DFT results

At the rev-vdW-DF2 level, Ru(10-15) slab with a HCOO adsorbate layer (1.35 nm² surface supercell) shows a work function of the adsorbate-covered surface at 5.9 per nm² of 4.01 eV, a mean atoms-in-molecules (Bader) net charge per adsorbate at 5.9 per square nanometre of -0.57 e, a work function of the adsorbate-covered surface at 6.6 per nm² of 3.82 eV, a mean atoms-in-molecules (Bader) net charge per adsorbate at 6.6 per square nanometre of -0.57 e, a work function of the adsorbate-covered surface at 7.4 per nm² of 3.73 eV and a mean atoms-in-molecules (Bader) net charge per adsorbate at 7.4 per square nanometre of -0.59 e. At the HSE06 ΔSCF on r²SCAN+rVV10 geometries level, a surface O atom (bonded to 2 Al, and to C of the adsorbate; 1.9 Å below the adsorbate-free surface's top heavy atom) beside intact adsorbed CF2 on amorphous Al2O3 with 7.2 OH per nm² (coverage 0.90 per nm²) (remark: its lab check passed, but had no case like this; one small patch, and a learned potential made the glass; the surface is metastable, as it has a lower form; at best metastable, as a reacted form is lower; a bond of the surface opens) shows an O 1s core-level binding energy (CLBE, from the surface's pre-adsorption vacuum level, aligned to one measured peak) of 537.30 eV and an oxygen 1s core-electron binding energy shift (ΔCEBE) from the same level in the substrate of 1.31 eV. At the ωB97M-V//ωB97X-D3(BJ) level, the gas-phase dissociative ionization e⁻ + OsI2 → OsI + I⁺ + 2 e⁻ (remark: not checked against measurements; includes a large, rough spin-orbit shift) shows a thermodynamic threshold energy at 0 K of 13.23 eV. According to r²SCAN+rVV10, Mo(NMe2)4 adsorbed on TiN(111), with a full layer of NH in the places of the next N (coverage 1.08 per nm², intact) (remark: an idealized termination) has a shortest nonbonded distance from C of the adsorbed species to H of the substrate surface of 2.46 Å. According to transition-state theory on ωB97M-V//r²SCAN+rVV10, the reaction O-H* + HfCp(NMe2)3 → O-Hf(C5H5)(NMe2)2* + HNMe2 (HfCp(NMe2)3 = (cyclopentadienyl)tris(dimethylamido)hafnium) at a full inhibitor layer of butylamine (bound by BuNH2 + OH* → C4H10N* + H2O; 4.2 per nm²), less one molecule per cell, on amorphous HfO2 with 6.7 OH/nm² (A = 1.19 nm², P = 10 Pa) (remark: not checked against measurements; a surface atom is drawn up, over an unknown barrier; from a constrained structure, not a true saddle; one patch of a glass that a learned potential made; the top may be a constrained point on the way into the layer; with estimated vibrations) has a log10 of the first-order rate constant for reaction of the adsorbed species, in s⁻¹, at 250 °C of -6.3. According to HSE06 band edges on the r²SCAN+rVV10 line-up, a slab of hexagonal wurtzite Al0.67Sc0.33N(0001) in contact on both sides with the (0001) surface of short-circuited zirconium electrodes (8-cation-layer film, minority cations ordered in zigzag chains, hcp-Zr electrodes strained to the film lattice, monodomain) (remark: this method missed its lab check; an interface reacted) has a Schottky barrier for electrons Φ_Bn (P away from the contact) of 0.65 eV, an n-type SBH (polarization into the interface) of 0.68 eV, a hole SBH at the interface on the tail side of the polarization vector of 3.50 eV and a Φ_p (P pointing toward the interface) of 3.47 eV. At the r2SCAN meta-GGA level, Cd at the Σ5 (210)[001] symmetric tilt grain boundary in fcc Al (one solute atom per 0.89 nm²) (remark: this method missed its lab check) shows a ΔE_seg for the most stable segregation site, bulk Al substitutional reference (negative = attractive) of -0.54 eV. At the PBE0-D3(BJ)//ωB97X-D3(BJ) level, the gas-phase dissociative ionization e⁻ + Zr(OMe)4 → Zr(OMe)3 + OCH3⁺ (rearranged) + 2 e⁻ (remark: not checked against measurements) shows a thermodynamic threshold energy at 0 K of 12.01 eV. At the r²SCAN+rVV10 level, one Fe atom on free-standing monolayer GaSe with one Se vacancy in the upper face (remark: not checked against measurements; leaving the opening costs more) shows a through-sheet diffusion barrier from the deepest site of 2.64 eV. According to RPBE//rev-vdW-DF2, splitting of chemisorbed Al(CH3)2ClI into adsorbed Al(CH3)2Cl and an iodine adatom on Al-terminated Al3Ti(110) (remark: this method puts whole depositions too far uphill; an adsorbate has partly split) has an energy of reaction with all species adsorbed separately of 0.17 eV. According to rev-vdW-DF2, the reaction Ir(EtCp)(cod)* → Ir(EtCp)* + cod* on Ir(211) (cod: 1,5-cyclooctadiene) (remark: this method puts whole depositions too far uphill) has an energy of reaction with all species adsorbed separately of -1.56 eV. According to LAK on r²SCAN geometries, a Ga atom (bonded to 4 O; 3.22 Å from the defect) at interstitial H (charge -1; as H on metal; nearest metals Ga at 1.6 Å, Zn at 2.1 Å, Ga at 3.2 Å, Zn at 3.4 Å and In at 3.7 Å) in reduced-density amorphous InGaZnO4 (ρ = 4.75 g cm⁻³) (remark: such values missed their lab check; a learned potential made the glass; usually not the lowest form at this charge; the sign means little, as η is near 1) has a ⁷¹Ga quadrupole coupling constant (C_Q) of 14.5 MHz. According to scalar-relativistic LDA, an isolated pair of neutral V and In atoms (lowest electronic state found, relative to the separate atoms) (remark: not checked against measurements) has a pair interaction energy at an interatomic distance of 2 Å of 0.335 eV, a pair interaction energy at an interatomic distance of 2.2 Å of -1.348 eV and a pair interaction energy at an interatomic distance of 2.4 Å of -2.008 eV. According to ωB97M-V//ωB97X-D3(BJ), the gas-phase dissociative ionization e⁻ + CH3C≡CH → CH2C≡CH + H⁺ + 2 e⁻ (parent molecule: propyne) has a thermodynamic threshold energy at 0 K of 17.30 eV. According to PBE0-D3(BJ)//ωB97X-D3(BJ), the reaction TaCl4(O2CH)(g) → TaCl4(g) + O2CH(g) (remark: not checked against measurements) has a bond dissociation energy D_0 of 4.06 eV. According to HSE06-D3(BJ)//r²SCAN+rVV10, the reaction BH3(g) → BH2* + H* (dissociative adsorption) at neighbouring atoms of two dimers in one row (bare Ge and bare Ge) on clean Si(001)-2×1 (2.36 nm² cell) (remark: not checked against measurements) has a reactant adsorption energy (negative if bound) of -1.84 eV, an energy of reaction, from isolated reactants to product of -1.07 eV and a product energy referenced to the separated reactants, at the energetically preferred site found of -1.94 eV.